Simulation summary

r2SCAN+rVV10 run on Ba4PuCl10 (space group I4/m) finished: unsigned on-site spin magnetic moment (Pu, w/ SOC) = 5.40 μB, net spin moment with SOC = 5.86 μB per formula unit